Computed values

tetragonal Sn6InRh4(001) surface (space group No. 121), 9.7 Å thin film by WC (remark: doubtful) → DOS within ~0.2 eV of EF 0.452 states/eV per atom
trigonal Cu3YP2(11-20) surface (space group No. 164), 5.9 Å thin film by r2SCAN → DOS within ~0.2 eV of EF 0.219 states/eV per atom
orthorhombic PdIrGe2(100) surface (space group No. 31), 3.6 Å thin film by HISS+SOC → DOS within ~0.2 eV of EF 0.402 states/eV per atom
Sr2PdIn2Sn4 (space group I4/mmm) by SG4 → DOS within ~0.2 eV of EF 0.539 states/eV per atom
orthorhombic UBC(100) surface (space group No. 63), 7.2 Å thin film by HSE06 → DOS within ~0.2 eV of EF 0.669 states/eV per atom
orthorhombic Ir5Ru(100) surface (space group No. 65), 3.8 Å thin film by LDA → DOS within ~0.2 eV of EF 1.963 states/eV per atom
hexagonal SnPd2Ca (space group No. 194) by r2SCAN+D3(BJ)-ATM → DOS within ~0.2 eV of EF 0.537 states/eV per atom
orthorhombic Pd4Ge(100) surface (space group No. 65), 4.0 Å thin film by HSE06 (remark: doubtful) → DOS within ~0.2 eV of EF 0.264 states/eV per atom
Sc2NbZn (space group P4/mmm), (110) surface, 8.7 Å film by rVV10 → DOS within ~0.2 eV of EF 1.185 states/eV per atom
trigonal MoW4Nb (space group No. 156) by PBEsol → DOS within ~0.2 eV of EF 0.401 states/eV per atom, isotropic shear modulus μ (Hill approximation) 134.5 GPa, E_Hill 349.8 GPa, single-crystal elastic constant C11 463.6 GPa, single-crystal elastic constant C12 200.1 GPa, single-crystal elastic constant C13 211.8 GPa
tetragonal Rh4LaGe2(001) surface (space group No. 136), 9.7 Å thin film by HSE06 → DOS within ~0.2 eV of EF 0.649 states/eV per atom
tetragonal PtIr (space group No. 141) by r2SCAN+SOC → DOS within ~0.2 eV of EF 1.097 states/eV per atom, avg. Fermi velocity vF 4.053 10⁵ m/s
orthorhombic Ni2Ti4P3(010) surface (space group No. 38), 21.4 Å thin film by r2SCAN → DOS within ~0.2 eV of EF 0.560 states/eV per atom
orthorhombic NiZrGe(010) surface (space group No. 62), 7.7 Å thin film by PBEsol → DOS within ~0.2 eV of EF 0.903 states/eV per atom
orthorhombic Al6Co5Fe(010) surface (space group No. 65), 6.0 Å thin film by HISS → DOS within ~0.2 eV of EF 0.189 states/eV per atom, spin polarisation of the electronic states near the Fermi level 74.41 %, largest atomic spin magnetic moment 2.601 μB
cubic RuTa3(110) surface (space group No. 225), 4.5 Å thin film by PBEsol (remark: doubtful) → DOS within ~0.2 eV of EF 0.768 states/eV per atom
V3PtN (space group C2/m) by HSE06 → DOS within ~0.2 eV of EF 0.543 states/eV per atom
tetragonal GaZnNb(100) surface (space group No. 129), 9.2 Å thin film by HSE06 → DOS within ~0.2 eV of EF 0.446 states/eV per atom
orthorhombic Sc3GeTe2(010) surface (space group No. 70), 8.5 Å thin film by r2SCAN+SOC → DOS within ~0.2 eV of EF 0.399 states/eV per atom
Zr2TiN (space group Immm), (100) surface, 9.9 Å film by HSE06 → DOS within ~0.2 eV of EF 0.588 states/eV per atom
tetragonal PdTi2Si2(100) surface (space group No. 127), 9.3 Å thin film by optB88-vdW → DOS within ~0.2 eV of EF 0.877 states/eV per atom
orthorhombic NiPdCo4(010) surface (space group No. 38), 5.1 Å thin film by HSE06 (remark: doubtful: the run may have ended in a false, metastable or unconverged electronic or spin state) → DOS within ~0.2 eV of EF 0.183 states/eV per atom, spin polarisation of the electronic states near the Fermi level 16.34 %, largest atomic spin magnetic moment 2.279 μB
tetragonal Bi3Pd4(101) surface (space group No. 139), 10.4 Å thin film by PBEsol → DOS within ~0.2 eV of EF 0.451 states/eV per atom
Ta5Nb4Ru (space group P4/mmm), (101) surface, 9.5 Å film by r2SCAN → DOS within ~0.2 eV of EF 0.945 states/eV per atom